First-principles data

Crystal, Space group, Theory, Result
L21 ScNi2Ga, -, r2SCAN meta-GGA, "electrons per atom (filled shells, Sc 3d) 2.0; band centre from the Fermi level (filled shells, Sc 3d) -2.57 eV; electrons per atom (filled shells, Ni 3d) 8.9; band centre from the Fermi level (filled shells, Ni 3d) -2.03 eV; electrons per atom (filled shells, Ga 4s) 1.2; band centre from the Fermi level (filled shells, Ga 4s) -7.34 eV"
Ta5GaSi2 (tantalum gallium silicide), I4/mcm, r2SCAN meta-GGA, "electrons per atom (filled shells, Si 3p) 2.9; band centre from the Fermi level (filled shells, Si 3p) -4.39 eV"
La-Ir-Zn compound La2IrZn2, C2/m, r2SCAN meta-GGA, "electrons per atom (filled shells, Zn 3d) 9.9; band centre from the Fermi level (filled shells, Zn 3d) -7.35 eV"
Sr4Rh3C5 (strontium rhodium carbide), C2/m, r2SCAN meta-GGA, "electrons per atom (filled shells, Rh 4d) 8.3; band centre from the Fermi level (filled shells, Rh 4d) -2.30 eV; electrons per atom (filled shells, C 2p) 3.3; band centre from the Fermi level (filled shells, C 2p) -4.53 eV"
Sc-In-Ga compound Sc5InGa3, P63/mcm, r2SCAN meta-GGA, "electrons per atom (filled shells, Sc 3d) 1.8; band centre from the Fermi level (filled shells, Sc 3d) -1.52 eV; electrons per atom (filled shells, In 5s) 1.2; band centre from the Fermi level (filled shells, In 5s) -5.83 eV; electrons per atom (filled shells, In 5p) 2.1; band centre from the Fermi level (filled shells, In 5p) -3.32 eV"
C7H4FeN3O2S2, P-1, r²SCAN+rVV10, "electrons per atom (filled shells, N 2p) 3.2; band centre from the valence band top (filled shells, N 2p) -5.87 eV; electrons per atom (filled shells, H 1s) 0.7; band centre from the valence band top (filled shells, H 1s) -5.90 eV; electrons per atom (filled shells, S 3p) 4.0; band centre from the valence band top (filled shells, S 3p) -2.99 eV"
InAl4Sb5 (indium aluminum antimonide), Imm2, r²SCAN+rVV10, "electrons per atom (filled shells, In 5s) 1.1; band centre from the valence band top (filled shells, In 5s) -5.88 eV; electrons per atom (filled shells, In 5p) 1.9; electrons per atom (filled shells, Al 3p) 1.9; electrons per atom (filled shells, Sb 5s) 1.4; band centre from the valence band top (filled shells, Sb 5s) -9.50 eV"
Dy-Pd-Tl compound DyPdTl, P-62m, r2SCAN meta-GGA, "electrons per atom (filled shells, Dy 5d) 2.0; band centre from the Fermi level (filled shells, Dy 5d) -2.37 eV; electrons per atom (filled shells, Pd 4d) 9.3; band centre from the Fermi level (filled shells, Pd 4d) -3.23 eV; electrons per atom (filled shells, Tl 6s) 1.3; band centre from the Fermi level (filled shells, Tl 6s) -7.03 eV"
Y-Co-Ga compound YCo4Ga, F-43m, r2SCAN meta-GGA, "electrons per atom (filled shells, Y 4d) 2.5; band centre from the Fermi level (filled shells, Y 4d) -2.92 eV; electrons per atom (filled shells, Co 3d) 7.7; band centre from the Fermi level (filled shells, Co 3d) -2.71 eV; electrons per atom (filled shells, Ga 4s) 1.2; band centre from the Fermi level (filled shells, Ga 4s) -7.05 eV"
Ba4AuIn2, I4/mmm, r2SCAN meta-GGA, "electrons per atom (filled shells, Ba 5p) 6.0; band centre from the Fermi level (filled shells, Ba 5p) -14.34 eV; electrons per atom (filled shells, Au 5d) 9.9; band centre from the Fermi level (filled shells, Au 5d) -4.49 eV; electrons per atom (filled shells, In 5s) 1.7; band centre from the Fermi level (filled shells, In 5s) -4.94 eV"
CuSb2, P-3m1, r²SCAN+rVV10, "electrons per atom (filled shells, Cu 3d) 9.7; band centre from the Fermi level (filled shells, Cu 3d) -3.81 eV; electrons per atom (filled shells, Sb 5s) 1.8; band centre from the Fermi level (filled shells, Sb 5s) -9.14 eV; electrons per atom (filled shells, Sb 5p) 3.3; band centre from the Fermi level (filled shells, Sb 5p) -3.17 eV"
Cu-Zn compound Cu10Zn, C2/m, r2SCAN meta-GGA, "electrons per atom (filled shells, Cu 3d) 9.8; band centre from the Fermi level (filled shells, Cu 3d) -3.08 eV; electrons per atom (filled shells, Zn 3d) 10; band centre from the Fermi level (filled shells, Zn 3d) -7.74 eV"
Li2EuSiO4, I-42m, r2SCAN meta-GGA, "electrons per atom (filled shells, Eu 5d) 0.9; band centre from the valence band top (filled shells, Eu 5d) -6.83 eV; electrons per atom (filled shells, Eu 4f) 7.0; band centre from the valence band top (filled shells, Eu 4f) -0.07 eV; electrons per atom (filled shells, Si 3p) 0.9; band centre from the valence band top (filled shells, Si 3p) -8.10 eV"
C8H19NO8, P-1, r²SCAN+rVV10, "electrons per atom (filled shells, C 2p) 2.6; band centre from the valence band top (filled shells, C 2p) -4.63 eV; electrons per atom (filled shells, H 1s) 0.6; band centre from the valence band top (filled shells, H 1s) -5.29 eV; electrons per atom (filled shells, O 2p) 4.8; band centre from the valence band top (filled shells, O 2p) -3.14 eV"
Ta-Cr compound Ta3Cr, Immm, r2SCAN meta-GGA, "electrons per atom (filled shells, Ta 5d) 4.0; band centre from the Fermi level (filled shells, Ta 5d) -2.02 eV; electrons per atom (filled shells, Cr 3d) 5.2; band centre from the Fermi level (filled shells, Cr 3d) -1.34 eV"
C6H12PN3, R3m, r²SCAN+rVV10, "electrons per atom (filled shells, N 2p) 3.4; band centre from the valence band top (filled shells, N 2p) -4.32 eV"
Ag6Au2Sb (silver gold antimonide), Immm, r2SCAN meta-GGA, "electrons per atom (filled shells, Sb 5p) 3.7; band centre from the Fermi level (filled shells, Sb 5p) -3.73 eV"
RbInAl2Cl8, R-3, r²SCAN+rVV10, "electrons per atom (filled shells, Cl 3p) 5.5; band centre from the valence band top (filled shells, Cl 3p) -2.26 eV"
Ti-Ir-Pt compound TiIr2Pt, P4/mmm, r2SCAN meta-GGA, "electrons per atom (filled shells, Ti 3d) 2.8; band centre from the Fermi level (filled shells, Ti 3d) -2.88 eV; electrons per atom (filled shells, Ir 5d) 7.9; band centre from the Fermi level (filled shells, Ir 5d) -3.35 eV; electrons per atom (filled shells, Pt 5d) 8.8; band centre from the Fermi level (filled shells, Pt 5d) -4.39 eV"
Pb2V3O9 (lead vanadium oxide), P1, r²SCAN+U, "electrons per atom (filled shells, Pb 6s) 1.9; band centre from the valence band top (filled shells, Pb 6s) -6.13 eV; electrons per atom (filled shells, Pb 6p) 0.8; band centre from the valence band top (filled shells, Pb 6p) -4.25 eV; electrons per atom (filled shells, V 3d) 2.9; band centre from the valence band top (filled shells, V 3d) -4.10 eV"
YAgAl4Ge2 (yttrium silver aluminum germanide), R-3m, r2SCAN meta-GGA, "electrons per atom (filled shells, Y 4d) 2.0; band centre from the Fermi level (filled shells, Y 4d) -3.08 eV; electrons per atom (filled shells, Ag 4d) 9.6; band centre from the Fermi level (filled shells, Ag 4d) -7.06 eV; electrons per atom (filled shells, Al 3p) 2.1; band centre from the Fermi level (filled shells, Al 3p) -4.35 eV"
SrPdIrO6 (strontium palladium iridium oxide), P-31c, r2SCAN meta-GGA, "electrons per atom (filled shells, Pd 4d) 7.8; band centre from the valence band top (filled shells, Pd 4d) -4.04 eV; electrons per atom (filled shells, Ir 5d) 6.1; band centre from the valence band top (filled shells, Ir 5d) -4.89 eV; electrons per atom (filled shells, O 2p) 4.9; band centre from the valence band top (filled shells, O 2p) -3.29 eV"
Sc-Zr-Al compound Sc4ZrAl5, P4/mmm, r2SCAN meta-GGA, "electrons per atom (filled shells, Sc 3d) 2.0; band centre from the Fermi level (filled shells, Sc 3d) -2.00 eV; electrons per atom (filled shells, Zr 4d) 3.3; band centre from the Fermi level (filled shells, Zr 4d) -2.23 eV; electrons per atom (filled shells, Al 3p) 2.3; band centre from the Fermi level (filled shells, Al 3p) -2.90 eV"
Nb-Zn-Ga-Al compound NbZnGaAl, I-4m2, r2SCAN meta-GGA, "electrons per atom (filled shells, Ga 4p) 2.2; band centre from the Fermi level (filled shells, Ga 4p) -3.47 eV; electrons per atom (filled shells, Al 3p) 2.5; band centre from the Fermi level (filled shells, Al 3p) -3.14 eV"